Simulation summary

Crystal	Space group	Case	Method	Remark	Result
interstitially incorporated Rh in amorphous TiSi2O6	-	charge +1 e, most stable site in each amorphous cell, cell-averaged	DFT-r2SCAN	this method missed its lab check; a learned potential made the glass	shortest Rh–X distance (X = any atom) 2.12 angstrom
Si (silicon)	Fd-3m, #227	Rh_Si at the vacancy-type Frank partial, Burgers vector 1/3⟨111⟩, line along ⟨110⟩, fault plane (111), core structure: 5/7 ring, with every atom fourfold, one defect per 15.4 Å of line	DFT-r2SCAN	-	nearest-neighbor distance of Rh in bulk, q = +1 2.33 angstrom; net charge on the rhodium atom from Löwdin population analysis, for the bulk defect with total charge +1 0.17 e